{"compound": "TaIBr4", "space_group": "Pmmn", "method": "HSEsol", "magnetic moment per atom [μ_B/atom]": 0.0}
{"compound": "Ta2BC", "space_group": "Cmcm", "method": "r2SCAN, intrinsic part, bands filled at 300 K", "collinear spin Hall conductivity from r2SCAN with spins parallel to the spin current [ħ/e S/cm]": 463, "spin Hall conductivity σ_SH from the r2SCAN meta-GGA [ħ/e S/cm]": -575}
{"compound": "FeCo5Al4", "space_group": "P4/mmm", "method": "r2SCAN", "formation energy per atom [eV atom⁻¹]": -0.5}
{"compound": "La2ZnO4", "space_group": "Cmce", "method": "r2SCAN with the gap of HSE06, with independent particles", "largest principal refractive index at 532 nm": 2.16}
{"compound": "EuAl2S4", "space_group": "Cccm", "method": "r2SCAN", "remark": "without scattering by spins", "κ_ph,a (300 K, r2SCAN BTE) [W/(m K)]": 7.95, "BTE-calculated b-direction phonon thermal conductivity κ_ph at 300 K in r2SCAN [W/(m K)]": 2.07, "c-axis lattice thermal conductivity at 300 K from the Boltzmann transport equation with r2SCAN [W/(m K)]": 2.13, "isotope-pure κ_ph at T = 300 K, averaged over directions (BTE, r2SCAN) [W/(m K)]": 4.09, "r2SCAN-BTE phonon thermal conductivity at 300 K, maximised over all directions [W/(m K)]": 7.95}
{"compound": "Th2Sb3Se", "space_group": "P4mm", "method": "r2SCAN", "D_calc [g cm⁻³]": 8.81, "E_compound − E_competing phases [meV per atom]": -10, "energy of cohesion [eV atom⁻¹]": 4.89, "density of states at the Fermi energy [per eV per atom]": 0.21}
{"compound": "ordered BeSnAs0.5P1.5", "space_group": "C2", "system": "(100) surface plane", "method": "r2SCAN+rVV10", "E_surf [J m-2]": 1.1}
{"compound": "Sc3MgIn4", "space_group": "I4/mmm", "method": "PBEsol", "compression modulus [GPa]": 69}
{"compound": "La2SiO5", "space_group": "C2/c", "system": "(10-1) surface plane", "method": "r2SCAN+rVV10", "remark": "perhaps lowered by a distortion", "E_surf [J m-2]": 1.0}
{"compound": "LuIr7", "space_group": "Fm-3m", "method": "r2SCAN", "compression modulus [GPa]": 310}
{"compound": "GeSiTe3", "space_group": "P-31m", "method": "HSE06", "formation energy per atom [eV atom⁻¹]": -0.1}
{"compound": "PdO2", "space_group": "P42/mnm", "method": "r2SCAN", "cell volume per atom [A^3/atom]": 11}
{"compound": "RbO3", "space_group": "P21/c", "method": "HSEsol", "calculated lowest direct bandgap [eV]": 3.26, "calculated band gap including spin-orbit coupling [eV]": 3.22, "D_calc [g cm⁻³]": 3.16, "E_compound − E_competing phases [meV per atom]": 43}
{"compound": "SrIrIn5", "space_group": "P4/mmm", "method": "r2SCAN", "D_calc [g cm⁻³]": 8.28, "E_compound − E_competing phases [meV per atom]": 28, "energy of cohesion [eV atom⁻¹]": 3.39, "density of states at the Fermi energy [per eV per atom]": 0.30}
{"compound": "Li2AuSn", "space_group": "F-43m", "system": "wavelength: 633, thickness: 10", "method": "PBEsol, for the best-conducting or the mean polarisation", "E_pl of the lowest plasmon mode (best-conducting or average polarization) [eV]": 2.12}
{"compound": "Zr3GeC", "space_group": "Cmcm", "method": "r2SCAN", "magnetic moment per atom [μ_B/atom]": 0.0}
{"compound": "Cs3ErTe3", "space_group": "C2/m", "method": "HSE06", "formation energy per atom [eV atom⁻¹]": -1.4}
{"compound": "rock-salt GeTe", "system": "gap: own, wavelength: 248, period: 100, width: 30, height: 150", "method": "r2SCAN+rVV10, with independent particles", "film RI at 248 nm": 0.33, "Im(ñ) of the film at 248 nm": 1.97}
{"compound": "Li2MgGeTe4", "space_group": "I-42m", "system": "(101) surface plane", "method": "r2SCAN", "valence band maximum below the vacuum level [eV]": 5.5}
{"compound": "MnFe2Ge3", "space_group": "Cmmm", "system": "(041) surface plane", "method": "r2SCAN", "E_vac − E_F [eV]": 4.5}
{"compound": "monoclinic LiErO2", "method": "HSE06", "remark": "4f levels left out", "calculated lowest direct bandgap [eV]": 5.81, "calculated band gap including spin-orbit coupling [eV]": 5.78}
{"compound": "Pd5Te6", "space_group": "C2/m", "method": "r2SCAN", "electrical resistivity at 300 K [μΩ-cm]": 68}
{"compound": "CaTeO3", "space_group": "P21", "method": "Meep, on r2SCAN+rVV10 with the gap of HSE06", "efficiency of one zone of a flat lens at a wavelength of 532 nm [%]": 21.9}
{"compound": "orthorhombic YF3", "method": "HSE06", "magnetic moment per atom [μ_B/atom]": 0.0}